PBEsol+D3(BJ) gives Cu2S4SiSr (I-42m) a heat of formation of -1.1 eV atom⁻¹. PET-OMAD-S (machine-learned potential) gives S2SeY2 (Immm) (+6.75% [010]/[100] shear strain) (remark: without LO-TO splitting) a maximum zone-center phonon frequency (no LO-TO splitting) of 303 cm^-1. PBEsol gives CuHfZn4 (P6/mmm) (at the lattice parameters of HfPdZn4) a bulk resistivity × MFP, c direction of 7.918 10⁻¹⁶ Ω m². r2SCAN+D3(BJ) predicts that barium zirconium trisulfide (Cmmm) has a V/N of 25 Å³/atom. r2SCAN predicts that HgPdTi4 (P4/mmm) has a V/N of 17 Å³/atom. PBEsol predicts that Ir2MgTa (Fm-3m) (remark: without LO-TO splitting) has a maximum zone-center phonon frequency (no LO-TO splitting) of 323 cm^-1. HSE06 predicts that SnSi3 (P-4m2) has a calculated energy gap of 0.8 eV. PBEsol predicts that BaCuPt (P-6m2) (at the lattice parameters of BaPtZn) has an ab-plane electron-phonon resistivity at 300 K of 9.948 μΩ·cm, a phonon-limited resistivity along the c axis at 300 K of 31.81 μΩ·cm, an electron-phonon mass enhancement parameter λ of 0.163 and an electron mean free path at 300 K of 15.89 nm. r2SCAN gives ordered SnS0.25Se0.75 (R-3m) (-1.2% [1-100] uniaxial strain) a V/N of 26 Å³/atom. r2SCAN predicts that GaI4Li2Na (I4/mmm) (remark: doubtful: the cell and its end members may not have kept one structure) has an excess enthalpy over a mechanical mixture of I4/mmm Na3GaI4 and I4/mmm Li3GaI4 of 13.82 meV/atom. r2SCAN+D4 predicts that strontium metaphosphate (P-31m) has a calculated smallest direct gap of 6.790 eV. MACE-MPA-0 (machine-learned potential) predicts that ordered Mg0.5Cd0.25Zn0.25Se (Cm) (+0.8% (001) biaxial strain) has a V/N of 27 Å³/atom. r2SCAN-L predicts that ordered Zr0.5Ti1.5NS (P3m1) has a calculated energy gap of 0.0 eV. DD-r2SCANH gives Cs2F6PbZn (Fm-3m) (at the lattice parameters of Rb2PbZnF6) a calculated smallest direct gap of 8.440 eV. rSCAN gives AlAuTi (F-43m) a V/N of 19 Å³/atom. HISS gives C4HfTa3 (Cmmm) a bulk modulus B of 342 GPa.